| Compound | Space group | System | Functional | Result | experiment |
|---|---|---|---|---|---|
| cubic TiTaCo$_{2}$ | Fm$\bar{3}$m | - | GGA-PBE | volumetric mass density 10.34 g/cm3; energy relative to competing phases 69 meV atom⁻¹; cohesive energy E$_{c}$ 6.13 eV atom⁻¹; density of states at the Fermi level 0.94 per eV per atom | - |
| LuTiTaB6 | P6mm | no spin | r²SCAN | volumetric mass density 9.15 g/cm3; cohesive energy E$_{c}$ 6.94 eV atom⁻¹; density of states at the Fermi level 0.13 per eV per atom | - |
| monoclinic (PCl$_{3}$)(P$_{4}$O$_{9}$) | Cm | - | r²SCAN | volumetric mass density 2.02 g/cm3; energy relative to competing phases 38 meV atom⁻¹; cohesive energy E$_{c}$ 4.45 eV atom⁻¹ | - |
| NaLi2VO4 | I-42m | - | r²SCAN | volumetric mass density 2.80 g/cm3; energy relative to competing phases 12 meV atom⁻¹; cohesive energy E$_{c}$ 5.01 eV atom⁻¹ | - |
| monoclinic K$_{17}$Pb$_{2}$ | C2/m | - | r²SCAN | volumetric mass density 1.35 g/cm3; energy relative to competing phases 22 meV atom⁻¹; cohesive energy E$_{c}$ 1.11 eV atom⁻¹; density of states at the Fermi level 0.58 per eV per atom | - |
| orthorhombic LiPbOBr | Pnma | - | r2SCAN+rVV10 | volumetric mass density 5.92 g/cm3; cohesive energy E$_{c}$ 3.78 eV atom⁻¹ | - |
| Ba2LaSb4 | R-3m | - | r²SCAN | volumetric mass density 5.53 g/cm3; energy relative to competing phases 130 meV atom⁻¹; cohesive energy E$_{c}$ 3.66 eV atom⁻¹; density of states at the Fermi level 0.85 per eV per atom | - |
| cubic Yb$_{2}$AuSb | Fm$\bar{3}$m | spin polarisation off | GGA-PBE | volumetric mass density 10.75 g/cm3; cohesive energy E$_{c}$ 3.18 eV atom⁻¹; density of states at the Fermi level 0.22 per eV per atom | - |
| monoclinic Ho$_{5}$Tl$_{3}$ | C2/c | - | r²SCAN | volumetric mass density 10.51 g/cm3; energy relative to competing phases 5 meV atom⁻¹; density of states at the Fermi level 0.78 per eV per atom | - |
| Co2VO4 | I41/amd | - | r2SCAN+U+rVV10 | volumetric mass density 5.31 g/cm3; energy relative to competing phases 46 meV atom⁻¹ | - |
| monoclinic MgV$_{3}$O$_{4}$ | C2/m | - | r2SCAN+U | volumetric mass density 5.07 g/cm3; energy relative to competing phases 11 meV atom⁻¹ | - |
| rhombohedral CsLuZn$_{3}$Te$_{5}$ | R3m | - | r²SCAN | volumetric mass density 5.84 g/cm3; energy relative to competing phases 37 meV atom⁻¹; cohesive energy E$_{c}$ 3.02 eV atom⁻¹ | - |
| NbNi8 | I4/mmm | - | GGA-PBE | volumetric mass density 9.00 g/cm3; energy relative to competing phases 2 meV atom⁻¹; cohesive energy E$_{c}$ 5.14 eV atom⁻¹; density of states at the Fermi level 1.29 per eV per atom | - |
| Tb2IrAl4Si2 | I4/mmm | - | GGA-PBE | volumetric mass density 6.53 g/cm3; energy relative to competing phases -11 meV atom⁻¹; density of states at the Fermi level 0.26 per eV per atom | - |
| rhombohedral BaCrF$_{6}$ | R$\bar{3}$m | - | r2SCAN+rVV10 | volumetric mass density 4.62 g/cm3; energy relative to competing phases -109 meV atom⁻¹; cohesive energy E$_{c}$ 4.86 eV atom⁻¹ | - |
| tetragonal CaOs$_{4}$Al$_{8}$ | I4/mmm | - | r²SCAN | volumetric mass density 8.22 g/cm3; energy relative to competing phases 166 meV atom⁻¹; cohesive energy E$_{c}$ 5.29 eV atom⁻¹; density of states at the Fermi level 0.51 per eV per atom | - |
| trigonal Cs$_{3}$Sc$_{2}$Br$_{9}$ | P$\bar{3}$m1 | - | GGA-PBE | volumetric mass density 3.88 g/cm3; energy relative to competing phases 29 meV atom⁻¹; cohesive energy E$_{c}$ 3.44 eV atom⁻¹ | - |
| cubic Tl$_{2}$CuFeF$_{6}$ | Fm$\bar{3}$m | - | r2SCAN+rVV10 | volumetric mass density 7.50 g/cm3; energy relative to competing phases 42 meV atom⁻¹; cohesive energy E$_{c}$ 4.01 eV atom⁻¹ | - |
| cubic ZnSc$_{2}$S$_{4}$ | Fd$\bar{3}$m | - | r²SCAN | volumetric mass density 3.26 g/cm3; energy relative to competing phases 3 meV atom⁻¹; cohesive energy E$_{c}$ 4.90 eV atom⁻¹ | - |
| cubic Cs$_{2}$KTlF$_{6}$ | Fm$\bar{3}$m | - | r²SCAN | volumetric mass density 4.99 g/cm3; energy relative to competing phases -33 meV atom⁻¹; cohesive energy E$_{c}$ 3.64 eV atom⁻¹ | - |
| alpha-diiron trioxide | R$\bar{3}$c | - | r2SCAN+U | volumetric mass density 5.23 g/cm3; energy relative to competing phases -115 meV atom⁻¹ | density 5.24 g/cm³ (hexagonal) |
| monoclinic Rb$_{3}$Mn$_{2}$F$_{9}$ | C2 | - | r2SCAN+U+rVV10 | volumetric mass density 4.04 g/cm3; energy relative to competing phases 54 meV atom⁻¹ | - |
| orthorhombic Cs$_{2}$Pd$_{3}$Se$_{4}$ | Fmmm | - | GGA-PBE | volumetric mass density 5.36 g/cm3; energy relative to competing phases -84 meV atom⁻¹; cohesive energy E$_{c}$ 3.32 eV atom⁻¹ | - |
| rhombohedral BiGaO$_{3}$ | R3c | - | r²SCAN | volumetric mass density 8.95 g/cm3; energy relative to competing phases 51 meV atom⁻¹; cohesive energy E$_{c}$ 4.38 eV atom⁻¹ | - |